Simulation summary

Experimentally, Ni (Fm-3m) has a work function of 5.1 eV.
Task: estimate the PBEsol result for the (10-11) facet of nickel (space group R-3m) (film thickness 10.5 Å).
Answer: workfunction 5.11 eV